Computed values

With r2SCAN, we obtain for SiGe (F-43m) with a substitutional bismuth concentration of 1.5×10²¹ cm⁻³ (6.25% of the silicon sublattice) (ordered alloy phase, periodic dopants in the neutral charge state, undoped r2SCAN lattice vectors, spin-orbit effects omitted) (remark: not checked against measurements) a number of free electrons per dopant of 1.
Calculations on 3C-SiC (F-43m) with P on 1.56% of the Si sites (7.6×10²⁰ cm⁻³) (periodic array of neutral dopants, at the undoped r2SCAN lattice, no spin-orbit coupling) with LAK on r²SCAN geometries (remark: not checked against measurements) yield a number of free electrons per dopant of 1.
Calculations on Sn-doped β-Ga2O3 (C2/m, 8.33% of Ga sites substituted, 3.2×10²¹ cm⁻³) (charge-neutral periodic doping, site bonded to 6 oxygen atoms, cell fixed to the undoped r2SCAN lattice, dopant site symmetry m, no spin-orbit interaction) with HSE06 on r²SCAN geometries (remark: not checked against measurements) yield a number of free electrons per dopant of 1 and a calculated band gap of the undoped host of 4.151 eV.
Calculations on InP (F-43m) with Si on 6.25% of the In sites (1.2×10²¹ cm⁻³) (periodic array of neutral dopants, at the undoped r2SCAN+rVV10 lattice, no spin-orbit coupling) with LAK on r²SCAN geometries (remark: not checked against measurements) yield a number of free electrons per dopant of 1.
With LAK on r²SCAN geometries, we obtain for InAs (F-43m) with Sn replacing 3.7% of the In atoms (6.6×10²⁰ cm⁻³) (ordered doping with neutral centers, lattice parameters constrained to undoped r2SCAN+rVV10 values, excluding spin-orbit coupling) (remark: not checked against measurements) a number of free electrons per dopant of 1.
Calculations on InGaZnO4 (R3m) doped with titanium to 7.7×10²⁰ atoms/cm³ (6.25% of the gallium sites) (Ga and Zn on separate crystal planes, periodically arranged neutral dopants, cell fixed to the undoped r2SCAN one, spin-orbit interaction omitted) with LAK on r²SCAN geometries (remark: not checked against measurements; one dopant per cell can't show mixed charge states) yield a number of free electrons per dopant of 1.
With TASK on r²SCAN geometries, we obtain for InAs (F-43m) with Si replacing 3.12% of the In atoms (5.6×10²⁰ cm⁻³) (ordered doping with neutral centers, lattice parameters constrained to undoped r2SCAN+rVV10 values, excluding spin-orbit coupling) (remark: not checked against measurements) a number of free electrons per dopant of 1.
Calculations on GaN (P63mc) with O on 2.78% of the N sites (1.2×10²¹ cm⁻³) (periodic array of neutral dopants, at the undoped r2SCAN lattice, no spin-orbit coupling) with r2SCAN (remark: not checked against measurements) yield a number of free electrons per dopant of 1.
Calculations on heavily silicon-doped ZnO (P63mc, 6.25% of the zinc replaced, 2.6×10²¹ dopant atoms/cm³) (periodic neutral impurities, r2SCAN lattice of the undoped host, spin-orbit coupling neglected) with TASK on r²SCAN geometries (remark: not checked against measurements) yield a number of free electrons per dopant of 2.
Calculations on Ge (Fd-3m) with P on 1.85% of the Ge sites (8.1×10²⁰ cm⁻³) (periodic array of neutral dopants, at the undoped r2SCAN lattice, no spin-orbit coupling, conduction band edge taken at L) with r2SCAN (remark: not checked against measurements) yield a number of free electrons per dopant of 1.
Calculations on InAs (F-43m) with Sn on 6.25% of the In sites (1.1×10²¹ cm⁻³) (periodic array of neutral dopants, at the undoped r2SCAN+rVV10 lattice, no spin-orbit coupling) with r2SCAN (remark: not checked against measurements) yield a number of free electrons per dopant of 1.
Calculations on In-site-doped In2O3 (Ia-3) with [Ti]/([Ti] + [In]) = 3.12% (9.5×10²⁰ cm⁻³) (dopants: neutral and periodic, site neighbors: 6 O, lattice: undoped r2SCAN, site symmetry: 2, SOC: off) with HSE06 on r²SCAN geometries (remark: not checked against measurements; another form is close in energy, and other methods may prefer it) yield a number of free electrons per dopant of 1.